PBEsol on r2SCAN geometries run on non-crystalline Al2O3 with F, in reconstructed form, one impact of a neutral 25 eV Ar atom, normal incidence, impact parameter 1.32 Å to F (0.7 Å above the top) and 1.45 Å to Al (0.5 Å below the top), slab at 0 K, at the instant of peak force on the projectile (remark: not checked against measurements; one trajectory, not a mean; a learned potential made the glass) finished: potential energy relative to the slab at rest and the projectile at infinity = 7.49 eV
r2SCAN+rVV10 on r2SCAN geometries run on Si(111)–CH3, one impact of a neutral 50 eV Ar atom, along the surface normal, aiming point 0.1 Å from the uppermost Si atom, trajectory missing H 2.3 Å above the top by 0.96 Å and H 2.3 Å above the top by 0.99 Å, 0 K slab, at the instant of maximum force on the projectile (remark: not checked against measurements; one trajectory, not a mean) finished: potential energy relative to the slab at rest and the projectile at infinity = 12.77 eV
RPBE on r2SCAN geometries run on bare Ru(0001), one impact of a neutral 5 eV H atom, incident along the normal, on a line that passes 0.77 Å from Ru at the top and 1.30 Å from Ru 2.0 Å below the top, slab at 0 K, at the moment of the greatest force on the projectile (remark: not checked against measurements; one trajectory, not a mean; leaves out the loss to the electrons, which may be larger) finished: potential energy relative to the slab at rest and the projectile at infinity = 2.41 eV
RPBE on r2SCAN geometries run on initially bare W(110) after adding 14.2 F per nm², one impact of a neutral 15 eV Ar atom, incident along the normal, aimed at a point 0.1 Å from the middle of the widest gap between the top atoms, on a line that passes 1.92 Å from F 1.6 Å above the top and 1.74 Å from F 1.2 Å above the top, slab at 0 K, at the moment of the greatest force on the projectile (remark: not checked against measurements; one trajectory, not a mean) finished: potential energy relative to the slab at rest and the projectile at infinity = 11.48 eV